crystal & space group & system & functional & remark & result \\
\hline
hexagonal NbWSe4 & P-6m2 & As_Se (next to 3 Nb), substituted fraction x = 1/16 & rVV10 & - & density of states within about 0.4 eV of the Fermi level 0.446 states/eV per atom \\
TiTaCN & R3m & neutral Ti vacancy, 28-atom cell & GGA-PBE & - & density of states within about 0.4 eV of the Fermi level 0.263 states/eV per atom \\
Ni8GeSi7 & Cm & Ag substituting for Ni (site 4 of 6), 12.5% Ag & SCAN & - & density of states within about 0.4 eV of the Fermi level 0.311 states/eV per atom \\
rhombohedral RhCo & R-3m & V_Co^0, supercell size: 32 atoms & r²SCAN & - & density of states within about 0.4 eV of the Fermi level 1.031 states/eV per atom; spin polarisation near the Fermi level -56.83 %; net spin moment of the cell 41.77 μB; largest spin moment on one atom 2.180 μB \\
TiTe2 & - & sheet & LDA & - & density of states within about 0.4 eV of the Fermi level 0.522 states/eV per atom \\
Zr2NbC2N & P-3m1 & Ta substituting for Nb, 1 in 4 & r²SCAN+SOC & - & density of states within about 0.4 eV of the Fermi level 0.252 states/eV per atom \\
trigonal Pd11AuAl18 & P31m & - & LDA & - & density of states within about 0.4 eV of the Fermi level 0.231 states/eV per atom \\
rhombohedral Si4CGe3 & R3m & Al_Si (site 1 of 4), 25% Al doping & GFN1-xTB (tight binding) & - & density of states within about 0.4 eV of the Fermi level 0.267 states/eV per atom \\
trigonal SnGe5 & P3m1 & Sn_Ge^0 (site 2 of 5), supercell size: 24 atoms & r²SCAN & - & density of states within about 0.4 eV of the Fermi level 0.051 states/eV per atom \\
orthorhombic TaNbP2 & Imm2 & V_Nb^0, supercell size: 32 atoms & r²SCAN & - & density of states within about 0.4 eV of the Fermi level 0.408 states/eV per atom \\
monoclinic CuBr2 (cupric bromide) & C2/m & Al_Cu, 25% Al doping, -0.8% biaxial strain in the (001) plane & LDA & doubtful: the average over energy may be far from the value at the Fermi level itself, and can even change the other way & density of states within about 0.4 eV of the Fermi level 0.521 states/eV per atom \\
trigonal SnPtSSe3 & P3m1 & Bi_S, substituted fraction x = 1/4 & PBE+D3(BJ) & doubtful & density of states within about 0.4 eV of the Fermi level 0.250 states/eV per atom \\
tetragonal HfTiNbN3 & I4mm & - & WC & - & density of states within about 0.4 eV of the Fermi level 0.349 states/eV per atom \\
tetragonal NbSF2 & P4/mmm & Ta_Nb, 25% Ta doping & r²SCAN & - & density of states within about 0.4 eV of the Fermi level 0.463 states/eV per atom \\
Co3PtSi4 & R3 & Ni substituting for Si (next to 6 Co, 1 Pt and 6 Si), 6.25% Ni & GGA-PBEsol & - & density of states within about 0.4 eV of the Fermi level 0.375 states/eV per atom \\
hexagonal LaRu3Si2 & P6/mmm & - & RPBE & - & density of states within about 0.4 eV of the Fermi level 0.836 states/eV per atom \\
antiperovskite La3InN & Pm-3m & - & GGA-PBEsol & - & density of states within about 0.4 eV of the Fermi level 0.564 states/eV per atom \\
orthorhombic Ti4TaNbRu6 & Amm2 & - & GGA-PBEsol & doubtful & density of states within about 0.4 eV of the Fermi level 0.596 states/eV per atom \\
tetragonal RuPt & P4/mmm & Ag_Ru, biaxial ε∥ = -1.6% on (001), doping level 1/16 & r²SCAN & - & density of states within about 0.4 eV of the Fermi level 1.182 states/eV per atom \\
A15 triniobium aluminide & Pm-3n & - & GGA-PBEsol & - & density of states within about 0.4 eV of the Fermi level 1.285 states/eV per atom \\
2H-TaSe2 & P63/mmc & neutral O interstitial, 24-atom cell & r²SCAN & - & density of states within about 0.4 eV of the Fermi level 0.405 states/eV per atom \\
hexagonal WP (tungsten monophosphide) & P-6m2 & - & LDA & - & density of states within about 0.4 eV of the Fermi level 0.387 states/eV per atom \\
cubic AuCdSb & F-43m & Cd_i^0, supercell size: 24 atoms & GGA-PBEsol & doubtful: the average over energy may be far from the value at the Fermi level itself, and can even change the other way & density of states within about 0.4 eV of the Fermi level 0.337 states/eV per atom \\
TaMo5 & Cmmm & - & r²SCAN & - & density of states within about 0.4 eV of the Fermi level 0.501 states/eV per atom \\
hexagonal MoVS4 & P-6m2 & - & PBE+D3(BJ) & - & density of states within about 0.4 eV of the Fermi level 0.292 states/eV per atom; spin polarisation near the Fermi level -19.16 %; largest spin moment on one atom 0.694 μB \\
Sn3SiGe4 & P-43m & Sb substituting for Si, 1 in 4 & r²SCAN & doubtful & density of states within about 0.4 eV of the Fermi level 0.131 states/eV per atom \\
tetragonal Ag3Au5 & I4/mmm & V_Au^0 (next to 4 Ag and 8 Au), supercell size: 32 atoms & optB88-vdW & - & density of states within about 0.4 eV of the Fermi level 0.260 states/eV per atom \\
La3Ti2AlO9 & P-3m1 & - & GGA-PBEsol & - & density of states within about 0.4 eV of the Fermi level 0.314 states/eV per atom; spin polarisation near the Fermi level 18.70 %; largest spin moment on one atom 0.513 μB \\
γ-zirconium monohydride & - & H_i^0, supercell size: 32 atoms & GGA-PBEsol & - & density of states within about 0.4 eV of the Fermi level 0.530 states/eV per atom \\
orthorhombic NbMoSe4 & Pmma & - & GGA-PBEsol & doubtful & density of states within about 0.4 eV of the Fermi level 0.517 states/eV per atom \\
rhombohedral TiNbC2 & R-3m & Ta_Ti, substituted fraction x = 1/7 & r²SCAN & - & density of states within about 0.4 eV of the Fermi level 0.311 states/eV per atom \\
monoclinic MoAl5 & C2/c & Sn_Al (next to 10 Al and 2 Mo), substituted fraction x = 1/30 & GGA-PBE & - & density of states within about 0.4 eV of the Fermi level 0.292 states/eV per atom \\